r²SCAN on HSE06 geometries gives the v_Ge-Si_Ge complex in rutile germanium dioxide (charge -2, spin 1, about C1 symmetry, nucleus: Si with 6 O at 1.76 to 1.81 Å, part of the defect, 5.4 Å from the atom with the most spin) a net unpaired spin inside the atomic Voronoi polyhedron of -0.011 electrons. DD-r²SCAN predicts that Co on Al's site in rhombohedral LaAlO3 in R-3c (net spin 0 μB at charge 0 and 1 μB at charge -1, in a metastable form at charge -1) (remark: a lower electronic state was found; a real capture probably passes through an excited state; from an extrapolated curve; such barriers missed their lab check, and real ones can be far lower) has a height of the crossing point above the initial-state minimum in the configuration coordinate diagram, electron capture at q = 0 of 0.30 eV. r²SCAN predicts that Cl on Si's site near Si on Ti's site in TiSi2 in Fddd (with a the shortest axis and c the longest) (remark: not checked against measurements) has a formation energy relative to that of off-center Cl on Ti's site of -0.60 eV. rev-vdW-DF2 predicts that the band of the O-H stretch of hydrogen-bonded OH bonded to Si (one mode per cell) at the reacting site after the step O-HfCl(OH)2* + H2O → O-Hf(OH)3* + HCl (earlier: HfCl4 binds at O-H and loses Cl as HCl, then H2O replaces the grafted group's Cl with OH, releasing HCl (twice)) on OH-terminated α-cristobalite SiO2(101) with 4.9 single Si-OH groups per nm² (simulation cell of 1.6 nm²) (remark: not checked against measurements; the product may have lower forms) has an absolute IR intensity A per cell (E-field perpendicular to the surface) of 190 km/mol. optB88-vdW//rev-vdW-DF2 predicts that CH3CH(CH2)CH3* dissociation to CH3C(CH2)CH3* + H* on the (110) face of Al-terminated D0₂₃ (ZrAl3-type) ZrAl3 (remark: not checked against measurements) has a reaction energy with each species adsorbed separately of 0.10 eV. HSE06 on r²SCAN geometries gives AlSb (F-43m) at 6.25% Ge occupancy of the Sb site (1.1×10²¹ Ge atoms per cm³) (periodically arranged neutral impurities, cell dimensions from r2SCAN+rVV10 for the undoped crystal, no spin-orbit interaction) (remark: this method missed its lab check) a calculated doped-minus-undoped band gap difference using the host-like band edges of -0.072 eV. r²SCAN predicts that Na solute atom in the [001]-tilt Σ5 (210) symmetric grain boundary of bcc Mo (substitutional at the most compressed Mo site, one solute per 0.89 nm²) (remark: this method missed its lab check) has a solute segregation energy, referenced to a substitutional site in bulk Mo (negative values favour segregation) of -0.20 eV. r²SCAN gives diffusion of the pair of substitutional C and a vacancy on Si sites along the Σ5 (310)[001] symmetric tilt grain boundary in fluorite CoSi2 (remark: not checked against measurements; a path might leave an antisite behind; a lower path may exist) an energy barrier to migration along [1-30] of 3.71 eV. transition-state theory on r²SCAN+rVV10 predicts that one N2 molecule in borosilicate glass with an atomic ratio B:Si = 4:15 (modeled as Si30B8O72) (at one cell's bottleneck, in a ring of 9 Si, 1 B and 10 O atoms, centred 1.98 Å from the nearest atom of the undisturbed glass, closest contact N to B 2.50 Å) (remark: not checked against measurements; the glass is a bond-switching model; may hold only below about 10^5 Pa; uncertain by an order of magnitude or more; a real film may be far more permeable) has a log10 permeability coefficient (mol m⁻¹ s⁻¹ Pa⁻¹) for that cell at 25 °C, dilute gas of -26.4. LC-ωPBE-D3(BJ)/SMD//B3LYP-D4 gives the Si–N bond-breaking reaction between H2PO4⁻ and a cluster mimicking silicon nitride (Si(NH2)2F-NHSiH3) under aqueous conditions (3 added explicit waters, c(etchant) = 1 mol/L, along the associative path) (remark: this method missed its lab check; probably overstates the barrier, as another protonated group would leave first; rough, as its top isn't a saddle; B3LYP-D4 and ωB97M-V disagree, so the saddle may be misplaced; ωB97M-V's Si-N barriers are far below those from measured etch rates) a Gibbs energy of activation at 25 °C taken as the largest increase from the reactants or any preceding minimum on or off the reaction path of 72.9 kJ/mol and a decadic logarithm of the Eyring–Polanyi rate per bond in s⁻¹ at 25 °C with etchant at 1 mol dm⁻³ of 0.0. r²SCAN with half a core hole gives an O atom (neighbours Ga at 1.89 Å (which has 4 O), Zn at 1.92 Å (3 O), Zn at 2.06 Å (4 O), Zn at 2.29 Å (4 O); 2.72 Å from the defect) at an O vacancy (charge +2; the missing O was bonded to 1 Ga and 3 Zn; nearest metals Zn at 2.0 Å, Zn at 2.4 Å, Zn at 2.6 Å, Ga at 2.6 Å and Zn at 3.0 Å) in a-GaZnO (Ga:Zn = 1:5) (remark: such values missed their lab check; a learned potential made the glass) an O K-edge onset energy relative to that of the same atom in the defect-free cell of -0.45 eV and an E_centroid(with defect) − E_centroid(without defect) for the same atom's O K-edge absorption of -0.25 eV. rev-vdW-DF2 gives the reaction SiI* + H* → HI* + Si* on Si-terminated TaSi2(10-12) precovered with 7.9 Si per nm² (1.53 nm² cell) (remark: this method missed its lab check on clean surfaces' barriers) an activation barrier for the back reaction starting from separately adsorbed products of 0.05 eV. HSE predicts that a Si vacancy near the Si2N2O/Si(001) interface (5.0 Å into the Si from interface 2, at a site bonded to 4 Si) (remark: one site in one model; this method missed its lab check) has an isotropic hyperfine coupling constant A_iso of the 29Si nucleus with the most spin density, charge state -1 of -397.5 MHz. HSE06 on r²SCAN+rVV10 geometries predicts that (La, Na) co-doped SrHfO3 perovskite (1 La and 1 Na on Sr sites per 8 f.u.) (unstressed, most stable arrangement identified, Pm space group) (remark: not checked against measurements) has a calculated bandgap of 5.9 eV. transition-state theory with Eckart tunneling on PBE0-D3(BJ)//ωB97X-D3(BJ) gives Ta(N(CH3)2)5(g) + H2O2(g) → Ta(N(CH3)2)4(OOH)(g) + HN(CH3)2(g) (remark: the same calculation in ωB97M-V missed its lab check on rates; part of the path wasn't followed, so the barrier may be higher; overstated, as the saddle lies below the reactants) a decadic logarithm of the reaction rate constant in cm³ per molecule per second at 100 °C in the high-pressure limit of -10.9, a decadic logarithm of the reaction rate constant in cm³ per molecule per second at 200 °C in the high-pressure limit of -11.8, a decadic logarithm of the reaction rate constant in cm³ per molecule per second at 300 °C in the high-pressure limit of -12.4 and a decadic logarithm of the reaction rate constant in cm³ per molecule per second at 400 °C in the high-pressure limit of -12.8. r²SCAN ΔSCF on HSE06+D3(BJ) geometries gives an O atom (bonded to 2 Hf at 1.89 to 2.07 Å with an angle of 144°; 0.0 Å from the defect's centre; 2.0 Å into the amorphous HfO2 from the interface) at an O dangling bond (backed by one Hf) (charge -1; 2.0 Å into the amorphous HfO2 from the interface) in a stack of a-HfO2-coated WS2 monolayer (remark: atoms' shifts narrowly missed their lab check; one small model of the interface) an O 1s CLS vs. mean BE inside defect-free a-HfO2 of -1.39 eV.